Q: What does transition-state theory with Eckart tunneling on ωB97M-V//ωB97X-D3(BJ) give for the bimolecular gas-phase exchange SiH2Cl2 + AlI3 → SiHCl2I + AlHI2 (remark: not checked against measurements)?
A: The log10 of the rate constant in cm³ molecule⁻¹ s⁻¹ (100 °C, high-pressure limit) is -26.2, the log10 of the rate constant in cm³ molecule⁻¹ s⁻¹ (200 °C, high-pressure limit) is -24.0, the log10 of the rate constant in cm³ molecule⁻¹ s⁻¹ (300 °C, high-pressure limit) is -22.4 and the log10 of the rate constant in cm³ molecule⁻¹ s⁻¹ (400 °C, high-pressure limit) is -21.4.

Q: What does transition-state theory with Eckart tunneling on PBE0-D3(BJ)//ωB97X-D3(BJ) give for H + ScCl3 → HCl + ScCl2 (abstraction, gas phase) (remark: not checked against measurements; in ωB97M-V at 300 °C it's limited by the products' separation, so only an upper bound; overstated, as the saddle lies below the reactants)?
A: The log10 of the rate constant in cm³ molecule⁻¹ s⁻¹ (100 °C, high-pressure limit) is -18.4, the log10 of the rate constant in cm³ molecule⁻¹ s⁻¹ (200 °C, high-pressure limit) is -16.1, the log10 of the rate constant in cm³ molecule⁻¹ s⁻¹ (300 °C, high-pressure limit) is -14.7 and the log10 of the rate constant in cm³ molecule⁻¹ s⁻¹ (400 °C, high-pressure limit) is -13.7.

Q: What does transition-state theory with Eckart tunneling on PBE0-D3(BJ)//ωB97X-D3(BJ) give for the bimolecular gas-phase exchange WCl6 + AlH3 → WHCl5 + AlH2Cl (remark: not checked against measurements; part of the path wasn't followed, so the barrier may be higher)?
A: The log10 of the rate constant in cm³ molecule⁻¹ s⁻¹ (100 °C, high-pressure limit) is -14.2, the log10 of the rate constant in cm³ molecule⁻¹ s⁻¹ (200 °C, high-pressure limit) is -13.8, the log10 of the rate constant in cm³ molecule⁻¹ s⁻¹ (300 °C, high-pressure limit) is -13.5 and the log10 of the rate constant in cm³ molecule⁻¹ s⁻¹ (400 °C, high-pressure limit) is -13.3.

Task: estimate the transition-state theory with Eckart tunneling on PBE0-D3(BJ)//ωB97X-D3(BJ) result for the gas-phase ligand exchange WOCl4 + Si2H6 → WH(O)Cl3 + SiH3SiH2Cl (remark: not checked against measurements; part of the path wasn't followed, so the barrier may be higher).
Answer: log10 of the rate constant in cm³ molecule⁻¹ s⁻¹ (100 °C, high-pressure limit) -24.7, log10 of the rate constant in cm³ molecule⁻¹ s⁻¹ (200 °C, high-pressure limit) -22.5, log10 of the rate constant in cm³ molecule⁻¹ s⁻¹ (300 °C, high-pressure limit) -21.1 and log10 of the rate constant in cm³ molecule⁻¹ s⁻¹ (400 °C, high-pressure limit) -20.0